First-principles data

ordered Hf0.5Zr0.5SnS4 (space group I-4m2, #119), (1 0 0) slab, 4.2 Å film; DFT-HSE06; ionization energy: 6.41 eV
NbLa6O12 (space group R-3, #148), (10-11) slab, 13.2 Å film; optPBE-vdW; work function: 5.52 eV
Co3VZr2 (space group R-3m, #166), neutral vanadium vacancy (Vac_V), 24-atom cell, from the pure elements; DFT (LDA) (remark: doubtful: it includes the strain energy of another functional's geometry); formation energy: 2.48 eV
CuPtScMg (space group F-43m, #216), Ga atom occupying a Pt lattice site (Ga_Pt), 1 in 8; optB88-vdW; density of states within about 0.4 eV of the Fermi level: 0.534 states/eV per atom
ordered Hf0.5Zr0.5S1.5Te0.5 (space group P-3m1, #164), neutral Zr vacancy (V_Zr), 36-atom cell; rev-vdW-DF2; density of states within about 0.4 eV of the Fermi level: 0.183 states/eV per atom
Sr4CaO5 (space group I4/m); r²SCAN+D4; volume: 16.4 Å³ per atom
PtTiS3Se (space group P3m1, #156), Sb atom occupying a S lattice site (Sb_S) (site 3 of 3), 1 in 12; rVV10; substitution energy: 2.05 eV
SnTe (space group P63/mmc), (11-20) surface, 10.8 Å film; DFT-HSE06; work function: 4.12 eV; vs lab value: SnTe (cubic, Fm-3m): work function 5.4 eV (298 K)
AuRb3KBr2Cl (space group Pm, #6); DFT-PBEsol; formation energy: -1.42 eV per atom
Cu2U2As3O (space group P4/nmm, #129), Si atom occupying an As lattice site (Si_As) (site 3 of 3), 16.7% Si; DFT-r2SCAN; density of states within about 0.4 eV of the Fermi level: 0.663 states/eV per atom; spin polarisation near the Fermi level: 75.82 %; net spin moment of the cell: 8.153 μB; largest spin moment on one atom: 2.206 μB
PdRuTi4 (space group P4/mmm, #123), (1 0 1) slab, 5.8 Å film; MACE-MPA-0 (machine-learned potential); surface energy: 2.20 J/m²
Sc2GaAl2N5 (space group R-3m); DFT-PBEsol; shear modulus (Hill average): 144.0 GPa; Young's modulus (Hill average): 358.1 GPa; elastic constant C11: 469.3 GPa; elastic constant C12: 133.1 GPa